NaLiYScSeS3 in R3m was studied in r2SCAN, where its ε_inf equals 5.63, its wavenumber of the lowest optical phonon at the Γ point equals 33 cm^-1 and its highest phonon frequency at Γ with the non-analytical term correction equals 362 cm^-1.
Within r2SCAN+U+rVV10, BaNiO2 (barium nickel oxide) in Cmcm is found to have a theoretical density of 6.13 g/cm³ and a ΔE vs. competing phases of 32 meV per atom.
Co2Al9 in P21/c was studied in r2SCAN, where its modulus of rigidity (G) equals 83 GPa and its Young's modulus equals 200 GPa.
Within r2SCAN, BaCaGa4 in P6/mmm (spin-orbit: if heavy) is found to have an ω_log (r2SCAN, with any SOC correction) of 11.6 meV, an intrinsic London penetration depth from r²SCAN, with any correction for spin-orbit coupling of 72 nm, a clean-limit coherence length (r2SCAN, with any SOC correction) of 811 nm and a r2SCAN λ⟨ω²⟩ with spin-orbit correction where applied of 103 meV².
TlGaSi2O6 in P1 was studied in HSE06, where its computed smallest direct gap equals 5.25 eV and its computed E_g^SOC equals 4.80 eV.
HgBe2Te3 in Fdd2 was studied in r2SCAN, where its net magnetization equals 0.0 μ_B/atom.
LiSi5C5 in P3m1 was studied in r2SCAN, where its computed VBM–CBM gap equals 1.2 eV.
the AgAlSi2AsP3(023) surface in P1 was studied in r2SCAN (remark: may be polar), where its surface formation energy equals 0.8 J/m2.